rhombohedral indium fluoride (01-12) on hexagonal tungsten diselenide (0001) by r²SCAN+rVV10 => ideal work of separation (W_sep) 0.307 J/m2, shortest nearest-neighbor distance across the interface 2.99 angstrom, dipole-induced potential shift at the interface 0.228 eV
Fm-3m Au(111) on P-3m1 SrMg2Sb2(0001) by r²SCAN+rVV10 with HSE06 band edges (remark: this method failed a lab check: a barrier's change between two metals on one substrate) => Schottky barrier Φn 0.715 eV, Schottky barrier Φp 0.579 eV